First-principles data

At the PET-OMAD-S (machine-learned potential) level, Ba2MgS2Cl2 (I4/mmm) shows a formation energy from the elements of -2.10 eV/atom.
At the PET-OMAD-S (machine-learned potential) level, tetragonal Ba₄BiTe₂I (I4/mmm, no. 139) shows a lowest Γ-point phonon frequency excluding acoustic modes (imaginary reported as negative) of 33.80 cm⁻¹.
At the mBJ level, monoclinic ordered LiSn₀.₅Ge₀.₅Se₂ (Cm, no. 8) shows a calculated VBM–CBM gap of 1.90 eV.
At the SevenNet-l3i5 (machine-learned potential) level, ZrNi2Si2 (I4/mmm) shows a lowest Γ-point phonon frequency excluding acoustic modes (imaginary reported as negative) of 132.5 cm⁻¹.
At the HSE06 level, Rb2LiTlCl6 (Fm-3m) shows a calculated direct band gap of 2.919 eV.
According to OFR2, tetragonal BaSr₂Mg (P4/mmm, no. 123) has a N(E) within ~0.2 eV of E_F of 1.358 states/eV per atom and an average Fermi velocity of 2.630 10⁵ m/s.
At the LDA level, monoclinic In₂CuAg (Pm, no. 6) shows a N(E) within ~0.2 eV of E_F of 0.338 states/eV per atom.
At the MACE-MPA-0 (machine-learned potential) level, tetragonal Ca₂Ag₃AuIn₂ (P-4m2, no. 115) shows a frequency of the highest optical mode at Γ in the computed cell of 182.4 cm⁻¹ and a ΔH_mix relative to CaAg₂In (Fm-3m) and CaAu₂In (Fm-3m) of -4.818 meV per atom.
According to LDA, rhombohedral ordered Cs₀.₅RbNa₁.₅As (R-3m, no. 166) (remark: doubtful: the cell and its end members may not have kept one structure) has a ΔH_mix relative to Cs₃Na₃As₂ (R-3m) and Rb₃Na₃As₂ (R-3m) of -11.16 meV per atom.
According to r²SCAN, orthorhombic NaNCO (Cmcm, no. 63) has a V/N of 14.2 Å³/atom.
At the HSE06 level, rhombohedral Zr₃BN (R-3, no. 148) shows a calculated VBM–CBM gap of 0.00 eV.
At the PBEsol level, orthorhombic RaCu₂Cl₆ (Immm, no. 71) shows a V/N of 23.9 Å³/atom.